First-principles data

Q: What does DD-r2SCANH give for C4H10Se in P21?
A: The computed min. direct gap is 6.424 eV.

Q: What does HSE06+D3 give for C14H14Cl2HgN2O in P-1?
A: The computed min. direct gap is 2.979 eV.

Q: What does HSE06 hybrid DFT give for In8As7Sb in P-4m2?
A: The computed min. direct gap is 0.312 eV.

Q: What does HSE06+D3 give for C8H6S2 in P21/c?
A: The computed min. direct gap is 3.588 eV and the hole effective mass mh* harmonically averaged over directions is 5.056 m_e.

Task: estimate the HSE06 hybrid DFT result for MgSiS3 in C2/c.
Answer: computed min. direct gap 3.131 eV

Q: What does HSE06 hybrid DFT give for BeCAs2 in I-42d?
A: The computed min. direct gap is 0.193 eV.

Task: estimate the r2SCANh result for AgGaP2Se6 in P-31c (+1% biaxial strain in the (0001) plane, other dimensions held).
Answer: computed min. direct gap 1.550 eV
Experiment gives unstrained AgGaP2Se6 (α, orthorhombic, Pbca) a band gap of 2.6 eV.

Task: estimate the HSE06 hybrid DFT result for TiNiGe half-Heusler (+2.4% uniaxial strain along [111]).
Answer: computed min. direct gap 1.694 eV, hole effective mass mh* harmonically averaged over directions 0.713 m_e, ΔE vs. the undeformed cell 6.706 meV per atom and axial stress under uniaxial loading (tensile positive) 6.047 GPa

Q: What does HSE06+D3 give for C6H6N2O4S in Cc?
A: The computed min. direct gap is 3.929 eV.

Task: estimate the WC result for A-type lanthanum(III) oxide (+2% uniaxial strain along [11-20], other dimensions held).
Answer: computed min. direct gap 3.869 eV
Experiment gives La2O3 (C-form, Ia-3) an optical gap of 5.6 eV (film, onset of strong absorption, UV absorption edge).

Q: What does HSE06 hybrid DFT give for Al6MoO12 in R-3?
A: The computed min. direct gap is 3.991 eV.

Task: estimate the M08-HX result for GeSc4Se7 in P-3m1 (+2.25% uniaxial strain along [11-20], other dimensions held).
Answer: computed min. direct gap 3.984 eV

Q: What does HISS+SOC give for xenon (Xe) in Im-3m?
A: The computed min. direct gap is 7.382 eV.
As measured, Xe (solid, Fm-3m) has a band gap of 9.28 eV (exciton absorption spectrum).

Q: What does GW (G₀W₀@r2SCAN) give for AlNbO4 in P21212 (+0.5% biaxial strain in the (100) plane)?
A: The computed min. direct gap is 4.192 eV.

Q: What does HSE06 hybrid DFT give for Rb2K2CdBi2 in R-3m (+2% biaxial strain in the (10-10) plane, other dimensions held)?
A: The computed min. direct gap is 0.840 eV.

Q: What does HSE12 give for BaBF5 in Pmn21?
A: The computed min. direct gap is 10.68 eV and the median photon energy of the optical transitions is 19.79 eV.